Simulation summary

The band of the antisymmetric Sn-H stretch of SnH3 bonded to Si (2 modes per cell) at the reacting site after the step SnH4(g) → SnH3* + H* (at an adatom and the nearest rest atom (bare Si and bare Si)) on clean Si(111)-2×2 with adatoms (lateral cell size 1.5 nm²) was studied in r²SCAN+rVV10 (remark: the product may have lower forms), where its harmonic wavenumber (intensity-weighted mean) equals 1905 cm-1, its anharmonic wavenumber (Morse estimate) equals 1840 cm-1 and its harmonic wavenumber with D in place of H equals 1354 cm-1.

The band of the bend of OH bonded to Si (mixed with the Si-O stretch of OH bonded to Si; the lower in wavenumber of 2 such; one mode per cell) at the reacting site before the step O-H* + HfBr4 → O-HfBr3* + HBr on α-cristobalite SiO2(101) with 4.9 single silanols per nm² (1.6 nm² cell) was studied in rev-vdW-DF2 (remark: such values missed their lab check in r2SCAN+rVV10), where its harmonic wavenumber equals 911 cm-1.